Calculated properties

HISS predicts that the (100) surface of Cu2AlTeSe2 (space group Cmc21) (11.8 Å film) has a vacuum work function of 6.2 eV.

HSE predicts that cubic Ti4Rh4As3P (space group P-43m) has an average volume per atom of 16 Å^3/atom.

r²SCAN predicts that a (010) slab of Co5Pt6Cu (~11 Å thick ({110} of the parent tetragonal lattice), outermost Co replaced by Ir) (remark: doubtful) has a density of electronic states g(E) within roughly 0.2 eV on either side of the Fermi level of 0.929 states/eV per atom, a spin polarization ratio near the Fermi energy of -10.59 % and a maximum spin magnetic moment on a single atom of 2.231 Bohr magnetons.

GGA-PBEsol gives rhombohedral Hf3NbMn8 (space group R3m) a density of electronic states g(E) within roughly 0.4 eV on either side of the Fermi level of 1.257 states/eV per atom, a spin polarization ratio near the Fermi energy of 20.22 % and a maximum spin magnetic moment on a single atom of 0.851 Bohr magnetons.